| crystal | symmetry | method | remark | result |
|---|---|---|---|---|
| trigonal BaCu₂GeS₄ | P3₁21, trigonal | DFT-r2SCAN | signs depend on the cell's orientation | Pockels coefficient (r11) -0.57 pm/V; Pockels coefficient (r41) -0.25 pm/V |
| SrGeSe2 | Pmc21 | r2SCAN and r2SCAN+rVV10 | signs depend on the cell's orientation | ions' part of the Pockels coefficient (r51) 2.18 pm/V; ions' part of the Pockels coefficient (r33) 2.51 pm/V; ions' part of the Pockels coefficient (r13) 0.21 pm/V; ions' part of the Pockels coefficient (r42) 0.38 pm/V; ions' part of the Pockels coefficient (r23) -0.55 pm/V |
| tetragonal Ag₂InAlSe₄ | I4̄, tetragonal | r2SCAN+rVV10 and r2SCAN | - | elastic constant (C16) 0.4 GPa |
| anatase hafnia | - | DFT-r2SCAN | - | highest polar longitudinal frequency 772 cm-1 |